LAK on r2SCAN geometries predicts that a Zn atom (bonded to 4 O; 3.08 Å from the defect) at an O vacancy (charge +2; the missing O was bonded to 2 In and 2 Zn; nearest metals Zn at 2.2 Å, Zn at 2.7 Å, In at 2.8 Å, In at 3.0 Å and Zn at 3.1 Å) in non-crystalline In-Zn oxide of metal composition In:Zn = 1:2 (remark: such values missed their lab check; a learned potential made the glass) has a ⁶⁷Zn quadrupole coupling constant (C_Q) of -17.2 MHz. G0W0@ωB97X-D3(BJ)//ωB97X-D3(BJ) predicts that gaseous AlMe2(dmp) (name: (3-dimethylaminopropyl)dimethylaluminium) (remark: not checked against measurements) has a binding energy of occupied level 20, counted from the highest, with levels of like energy grouped of 24.8 eV and a binding energy of occupied level 21, counted from the highest, with levels of like energy grouped of 29.6 eV. r²SCAN gives an O atom (bonded to 2 In and 1 Ga; 3.79 Å from the defect) at an O vacancy with one H 2.5 Å away (charge -1; as H on metal; the missing O was bonded to 4 In; the metals nearest to the vacant site are In at 1.9 Å, In at 2.0 Å, In at 2.5 Å, In at 2.7 Å and Ga at 3.6 Å) in low-density a-InGaZnO<sub>4</sub> (ρ = 5.53 g/cm³) (remark: not checked against measurements; a learned potential made the glass; metals trap two of the electrons, and in HSE06 such forms are almost never as stable as charge +1; includes a lasting rearrangement of the glass; without the cell's charged background, about 0.2 eV higher per unit of positive charge; with the core hole its sign may differ) an initial-state ΔBE(O 1s) vs. the O mean in the defect-free film of 0.22 eV and an initial-state ΔBE(O 1s) vs. the same atom without the defect of 0.07 eV. r2SCAN on HSE06 geometries gives a silicon atom occupying a boron lattice site neighboring a vacant boron site (SiB–VB) in c-BN (charge +1, spin 3/2, about Cs symmetry, nucleus: B with 4 N at 1.53 to 1.58 Å, 3.1 Å from the atom with the most spin, mean of 4 alike) a nuclear quadrupole coupling constant of ¹¹B of 0.29 MHz and a net spin within the atom's Voronoi cell of -0.008 electrons. r²SCAN gives an O atom (neighbours Ga at 1.86 Å (which has 3 O), Zn at 1.94 Å (4 O), In at 2.05 Å (6 O); 3.19 Å from the defect) at an O vacancy holding one H (charge -1; as H on metal; the missing O was bonded to 1 Ga and 2 Zn; nearest metals Zn at 1.4 Å, Ga at 1.8 Å, Zn at 2.0 Å, Zn at 3.4 Å and In at 3.6 Å) in amorphous In-Ga-Zn oxide (In:Ga:Zn = 1:1:4) (remark: such values missed their lab check; a learned potential made the glass; it may ionize in a larger cell; metals trap two of the electrons, and in HSE06 such forms are almost never as stable as charge +1) a ¹⁷O quadrupole coupling C_Q (eQV_zz/h) of 4.96 MHz and a η<sub>Q</sub> of 0.85. HSE06 on r2SCAN geometries predicts that O_i at the threading screw dislocation (b = c) in AlN [P6<sub>3</sub>mc] ([0001] Burgers vector, [0001] line, energetically preferred core among those found, defect–defect distance along the line 10.0 Å) (remark: the same calculation in r2SCAN missed its lab check in Si) has a segregation energy to the dislocation for charge state 0, sign chosen so that positive means attraction of 6.23 eV, a segregation energy to the dislocation for charge state +2, sign chosen so that positive means attraction of 6.78 eV and a segregation energy to the dislocation for charge state -2, sign chosen so that positive means attraction of 5.81 eV. DD-RSH-CAM gives H on Se's site in MgZn3Se4 [P-43m] (an ordered alloy) (remark: this method missed its lab check) a trap level E<sub>t</sub> − E<sub>v</sub> (1+/1-) of 2.63 eV and a trap depth E<sub>c</sub> − E<sub>t</sub> (1+/1-) of 0.74 eV. dielectric-dependent r2SCAN hybrid on r2SCAN geometries gives C_Si at the C core of the vacancy-type Frank partial in SiC [P6<sub>3</sub>mc] (4H polytype, b = 1/4[0001], u = ⟨11-20⟩, stacking-fault plane (0001), lowest-energy core model found, linear defect density 1 per 12.3 Å) (remark: the same calculation in r2SCAN missed its lab check in Si) a segregation energy to the dislocation for charge state 0, sign chosen so that positive means attraction of 2.10 eV. DD-PBE0 on HSE06 geometries gives a gold atom occupying an aluminum lattice site (AuAl) in corundum (Al<sub>2</sub>O<sub>3</sub>) (charge -1, spin 1/2, about C1 symmetry, nucleus: O with 3 Al at 1.78 to 1.90 Å and 1 Au at 2.42 Å, 2.42 Å from the atom with the most spin) an isotropic part of the ¹⁷O hyperfine tensor of 7.53 MHz, an axial component of the ¹⁷O hyperfine tensor, (A∥ − A<sub>iso</sub>)/2 of 0.63 MHz, a quadrupolar coupling constant χ of oxygen-17 of 3.28 MHz and a net spin within the atom's Voronoi cell of -0.009 electrons. r2SCAN ΔSCF on r2SCAN+rVV10 geometries gives a C atom (in C6H18MoN3; bonded to 3 H and N; one of 6 alike) of the adsorbed product of the step O-H* + Mo(NMe2)4 → O-Mo(NMe2)3* + HNMe2 on (101) face of alpha-cristobalite SiO<sub>2</sub> carrying 4.9 hydroxyls per square nanometre as single silanols (coverage = 0.61/nm2) (remark: its lab check passed, but had no case like this; the product may have lower forms) a C 1s core ionization energy (relative to the vacuum level of the surface with no adsorbate, calibrated using one experimental peak) of 290.95 eV. r2SCAN+rVV10 predicts that Au/W(110) (single adatom, 3% biaxial tensile strain) (remark: not checked against measurements) has a hopping barrier along the easiest diffusion direction of 0.265 eV. r2SCAN molecular dynamics predicts that a primary N recoil in GaN [P6<sub>3</sub>mc] (wurtzite phase, primary knock-on atom with 4 Ga nearest neighbors, 192-atom simulation cell, T = 0 K, initial velocity along [0.11 0.08 -0.19 -1], 10° from the vector to a nearest neighbor, aimed 0.3 Å wide of the Ga atom 1.9 Å ahead) has a maximum kinetic energy of any atom other than the PKA at a recoil energy of 32.6 eV of 12.4 eV and a maximum kinetic energy of any atom other than the PKA at a recoil energy of 35.7 eV of 13.6 eV. DD-PBE0 on r2SCAN geometries gives Ir interstitial in a-Ta<sub>3</sub>N<sub>5</sub> (lowest-energy site per supercell, averaged over supercells) (remark: not checked against measurements; a learned potential made the glass; charge or spin leaves the guest in some cells; a charge between them is left out, as it didn't stay on the guest) a trap level E<sub>t</sub> − E<sub>v</sub> (1+/1-) of 1.62 eV. HSE gives an O vacancy near the interface of amorphous HfO2 on amorphous Al2O3 (1.9 Å into the amorphous HfO2 from interface 1) (remark: one site in one model; a metastable level; this method missed its lab check) a +1/0 CTL referenced to the VBM of amorphous HfO<sub>2</sub> of 3.94 eV, a 0/-1 CTL referenced to the VBM of amorphous HfO<sub>2</sub> of 4.45 eV and a -1/-2 CTL referenced to the VBM of amorphous HfO<sub>2</sub> of 4.45 eV. HSE06 at r2SCAN's lattice predicts that a niobium atom occupying a hafnium lattice site neighboring a silicon atom occupying a hafnium lattice site (NbHf–SiHf) in monoclinic HfO<sub>2</sub> (charge state -1, C1 symmetry) has a mean separation of the defect's silicon atom from 2 neighbouring oxygen atoms of 1.711 Å. r2SCAN+rVV10 with HSE06 band edges + a hydrogenic model with r2SCAN's band mass gives Sn on Bi's site in BiSbTe3 [P2/m] (an ordered alloy) (remark: an unsure finite-size correction; spin-orbit coupling matters here, and is left out; this method missed its lab check) an acceptor ionization energy (0/1-) of 0.00 eV and a trap depth E<sub>c</sub> − E<sub>t</sub> (0/1-) of 0.60 eV.